DFT results

With SG4, we obtain for BaGa4Si3 in P4/mmm (on the lattice of BaGa4Al3) a density of states within about 0.2 eV of the Fermi level of 0.348 states/eV per atom.
Calculations on SnCdCu$_2$Te$_2$S$_2$ in No. 42 with HISS yield an electron effective mass of 0.15 m_e.
Calculations on Al$_2$GaN$_2$P in No. 156 (-2.25% [11-20] uniaxial strain) with SevenNet-l3i5 (machine-learned potential) yield an energy relative to the unstrained cell of 2.411 meV/atom and a uniaxial stress, positive in tension of -2.551 GPa.
With SevenNet-l3i5 (machine-learned potential), we obtain for Sn$_3$Ir$_3$Ru$_3$InMg$_2$ in No. 44 a volume of 16.4 Å³/atom.